We ran a mean-field microkinetic model on rev-vdW-DF2 (worse than guessing on published processes) on Ir deposition on an Ir(100) substrate by thermal ALD with sequential exposures to Ir(CH2CHCH2)3 and then O2 (doses: 10 Pa for 2 s then 100 Pa for 10 s, with 5 s purges) (remark: this model missed its lab check; the model has no sink for the precursor's carbon, so any that stays limits growth; no growth of Ir, with solid IrO2 favoured; that may be false, as this functional puts deposition too far uphill) and found that its net number of Ir atoms deposited per unit area per cycle at 100 °C is 0.058 atoms/nm².